Q: What does r2SCAN give for Sc2Zr2Ti3MnP4 (Cmm2, No. 35)?
A: The theoretical density is 5.034 g cm⁻³, the nearest-neighbor distance averaged over all atoms is 2.629 Å, the unit-cell edge length a is 7.416 Å, the b-axis length is 7.431 Å, the c is 14.24 Å and the avg. distance from Zr to its 5 NNs is 2.675 Å.

Q: What does HSE06 give for ordered Mg0.125Zn0.875Se0.125Te0.875 (Pmm2, No. 25)?
A: The theoretical density is 5.249 g cm⁻³, the nearest-neighbor distance averaged over all atoms is 2.622 Å, the unit-cell edge length a is 4.336 Å, the b-axis length is 8.655 Å, the c is 12.26 Å and the avg. distance from Mg to its 4 NNs is 2.693 Å.

Task: estimate the PBEsol result for Yb2GdIn3 (P-3m1).
Answer: theoretical density 9.016 g cm⁻³, nearest-neighbor distance averaged over all atoms 3.217 Å, unit-cell edge length a 5.279 Å, c 6.471 Å, avg. distance from Yb to its 8 NNs 3.235 Å and avg. distance from Gd to its 8 NNs 3.232 Å

Task: estimate the PBEsol result for CoPd7Pt (Imm2, No. 44).
Answer: theoretical density 12.96 g cm⁻³, nearest-neighbor distance averaged over all atoms 2.676 Å, unit-cell edge length a 3.831 Å, b-axis length 8.171 Å, c 8.178 Å and avg. distance from Pt to its 12 NNs 2.731 Å